trigonal Mg3Sc3CuGe2 [P31m], Pb_Ge defect, 1 out of 6 by HSE06 (remark: doubtful: it includes the strain energy of another functional's geometry) => energy of substitution 1.1 eV
cubic MgZrPtAg [F-43m], Ti_Zr defect, 1 out of 8 by BEEF-vdW (remark: doubtful: it includes the strain energy of another functional's geometry) => energy of substitution 0.4 eV
RbGaBr6 [P1], Te substituting for Br (site 3 of 6), 1 in 18 by r2SCAN (remark: doubtful: it includes the strain energy of another functional's geometry) => energy of substitution 2.4 eV
La2Rh4AgAs3 [C222], Pt substituting for Rh (site 2 of 3), 1 in 12 by r2SCAN+SOC (remark: doubtful: it includes the strain energy of another functional's geometry) => energy of substitution 0.5 eV
Ba2MgGe2O7 [P-421m], Cl substituting for O (next to 1 Ge), 1 in 14 by MACE-MPA-0 (machine-learned potential) => energy of substitution 2.2 eV
NiAs-type ScTe [P63/mmc], Mn substituting for Sc, 1 in 18 by SCAN+rVV10 (remark: doubtful: it includes the strain energy of another functional's geometry) => energy of substitution 1.5 eV
rutile iridium oxide, Zr_Ir defect, 1 out of 8 by optB88-vdW (remark: doubtful: it includes the strain energy of another functional's geometry) => energy of substitution -7.2 eV
orthorhombic Ta3W13 [Amm2], Nb_Ta defect (next to 2 Ta and 6 W), 1 out of 6 by MACE-MPA-0 (machine-learned potential) => energy of substitution 0.1 eV
Ga4Al4P7As [Cm], Si substituting for P (site 6 of 7), 1 in 21 by LDA (remark: doubtful: it includes the strain energy of another functional's geometry) => energy of substitution 2.4 eV
Si8C7Ge [F-43m], P substituting for C (site 2 of 2), 1 in 28 by MACE-MPA-0 (machine-learned potential) => energy of substitution 1.0 eV
tetragonal manganese selenide [P4/nmm], In_Mn defect, 1 out of 16 by rVV10 => energy of substitution 1.4 eV
5H-CaAlSi [P-6m2], Sn_Si defect (site 3 of 3), 1 out of 20 by MACE-MPA-0 (machine-learned potential) => energy of substitution 0.3 eV
trigonal Nb3WCN3 [P3m1], O_N defect (site 1 of 3), 1 out of 12 by HSE06 => energy of substitution -1.4 eV
Ra2CaBi2 [Cc], Sr substituting for Ra (5-fold site), 1 in 12 by PBEsol => energy of substitution 0.1 eV
tetragonal TiAu2 [I4/mmm], Si_Au defect, 1 out of 18 by r2SCAN => energy of substitution 1.2 eV
monoclinic Cs2Ge3Te5 [C2/m], Ba_Cs defect, 1 out of 6 by MS1 (remark: doubtful: it includes the strain energy of another functional's geometry) => energy of substitution -1.3 eV
tetragonal YAlGe [I4/mmm], Ga_Al defect, 1 out of 10 by HSE06 => energy of substitution 0.2 eV
β-lutetium pyrosilicate, Cd_Lu defect, 1 out of 6 by r2SCAN => energy of substitution 8.8 eV
orthorhombic Ba2YPd3Sb4 [C222], Sn_Sb defect (site 2 of 3), 1 out of 12 by PBEsol => energy of substitution 0.1 eV
hexagonal ScMn6Ge6 [P6/mmm], Si_Ge defect (site 3 of 3), 1 out of 18 by PET-OMat-S (machine-learned potential) => energy of substitution -0.2 eV
monoclinic Nb2Tl5S4Br9 [C2/m], Cd_Tl defect (6-fold site), 1 out of 10 by PBEsol => energy of substitution 1.3 eV
tau4-FeAl3Si2 [Pbcn], Ga_Si defect, 1 out of 8 by HSE06 => energy of substitution 0.2 eV
Mg2ScZn [P4mm], Al substituting for Zn, 1 in 8 by LDA (remark: doubtful: it includes the strain energy of another functional's geometry) => energy of substitution 0.1 eV
monoclinic Sr4Au5Ge3 [Cm], In_Au defect (site 4 of 5), 1 out of 15 by SOGGA (remark: doubtful: it includes the strain energy of another functional's geometry) => energy of substitution 0.3 eV